Calculated properties

[r²SCAN] amorphous InGaZnO4 of low density (5.53 g/cm³), O atom (bonded to 1 In, 1 Ga and 1 Zn; 2.99 Å from the defect) at interstitial H (charge +1; as a hydroxyl; nearest metals In at 2.6 Å, Zn at 2.7 Å, In at 2.8 Å, Ga at 3.0 Å and In at 3.1 Å) (remark: such values missed their lab check; a learned potential made the glass): C_Q (e²qQ/h) of ¹⁷O = 5.15 MHz, η (EFG) = 0.69